DFT results

NbWMo2 (Cmmm), (010) surface, 9.0 Å film; PET-OMat-S (machine-learned potential); surface energy 2.75 J/m²
(110) zinc-blende CdS surface (F4̄3m, #216), 12.4 Å film; r2SCAN; theoretical band gap 1.97 eV; vs experimental value: bulk CdS (sphalerite, F-43m): band gap = 2.42 eV (298 K)
InGaSe₂, sheet; PBEsol+D3(BJ); electron affinity 3.97 eV
Zn₅SeTe₄ (Imm2, #44); PET-OMat-S (machine-learned potential); shear modulus (Hill average) 21.55 GPa; Young's modulus (Hill average) 55.59 GPa; Poisson's ratio (Hill average) 0.290; longitudinal speed of sound in a polycrystal 3.681 km/s; transverse speed of sound in a polycrystal 2.003 km/s; elastic Debye temperature 218.2 K
InAlTe₃ (Cm, #8), sheet, 2 layers; PBE+D3(BJ); cleavage energy 0.35 J/m²
InP, (10-10) film, about 10 Å thick, with Sb for the outermost P; RPBE (remark: doubtful); density of states within about 0.2 eV of the Fermi level 0.393 states/eV per atom
Nb₂WVO₈ (Cmm2, #35); revPBE (remark: not the ground state); density of states within about 0.4 eV of the Fermi level 0.352 states/eV per atom; spin polarisation near the Fermi level 14.66 %; largest spin moment on one atom 1.671 μB
Sr₂HfZrO₆ (I4/m, #87); revPBE; theoretical band gap 3.83 eV
Pb₄CdSnTe₆ (P3̄m1, #164), Sb replacing Pb (site 2 of 2), 1 in 12; LDA (remark: doubtful: it includes the strain energy of another functional's geometry); substitution energy 1.14 eV
HgS (P6₃mc, #186), As replacing S (site 1 of 3), 1 in 18; PBE0 (remark: doubtful: a missing or small moment may come from starting with too little spin, or none); theoretical gap between filled and empty levels 0.000 eV; net spin moment of the cell 0.000 μB; largest spin moment on one atom 0.000 μB
MgAl₂O₄ (Imma, #74), neutral O-site vacancy (next to 3 Al and 1 Mg), 28-atom cell, from the pure elements; SevenNet-0 (machine-learned potential); formation energy 7.90 eV
B2 CoFe (Pm3̄m, #221), Cu replacing Co, 1 in 16; PBEsol; net spin moment of the cell 70.35 μB; largest spin moment on one atom 2.754 μB
(100) TiMo₃CN surface (Imm2, #44), 4.3 Å film; PBE; mean distance to the nearest neighbour 2.102 Å; distance between the film's outermost nuclei 2.690 Å; shortest distance between two atoms 2.065 Å
Al₂Cu (P3̄m1, #164), Sn replacing Al, under +2% of biaxial strain in the (0001) plane ({111} on the underlying cubic axes), 1 in 18; PBEsol (remark: doubtful); substitution energy 0.52 eV
GeSb₂STe₃ (R3m, #160); rev-vdW-DF2; lattice constant a 4.190 Å; lattice constant c 39.85 Å
Se5S (C2), neutral S-on-Se antisite (site 2 of 3), 36-atom cell; PBE+D3(BJ); mean outward shift of the defect site's first shell of neighbours -0.054 Å; largest shift of a host atom 0.070 Å
P-Cu₂WS₄, sheet, 3 layers; r2SCAN+D3(BJ); ionization energy 5.87 eV
MgGeTi₂O₆ (R3, #146); r2SCAN; hole mass (harmonic mean over directions) 3.263 m_e
Al2CTe (R3m); PBEsol; lattice constant a 3.611 Å; lattice constant c 20.05 Å
(001) HfTiO₄ surface (P2₁/c, #14), 5.2 Å film; PBE; surface energy 0.99 J/m²
(112̄0) Y₂C electride surface (R3̄m, #166), 7.1 Å film; PBEsol; density of states within about 0.2 eV of the Fermi level 0.916 states/eV per atom
(112̄0) CdHgSeTe surface (P3m1, #156), 6.8 Å film; LDA (remark: doubtful: it includes the strain energy of another functional's geometry); surface energy 0.28 J/m²
SrInAs (P3m1, #156); SevenNet-l3i5 (machine-learned potential); formation energy -0.64 eV per atom
(112̄0) Al₂O₃ surface (R3̄, #148), 9.7 Å film; HSE06@PBE; ionization energy 8.71 eV